compound & system & method & remark & result \\
\hline
Cl diffusion in the Rh bulk & - & RPBE+D4 & the same calculation in r2SCAN missed its lab check & sum of migration energy and any defect formation energy 3.85 eV \\
Co diffusion along the coincidence interface of Cu(111) with C-terminated 3C-SiC(-1-1-1) & matched at 13:9 surface cells, rotated by 13.9°, SiC strained by -1.4% and -1.4% & GGA-PBEsol & the same calculation in r2SCAN missed its lab check; an idealized interface & diffusion activation energy along [-101], including any defect formation 1.60 eV; diffusion activation energy along [1-21], including any defect formation 1.60 eV; activation energy difference relative to bulk diffusion, along the easiest direction -0.77 eV; Q_gb − Q_v + E_seg (minimum over directions, E_seg < 0 for segregation) -0.90 eV \\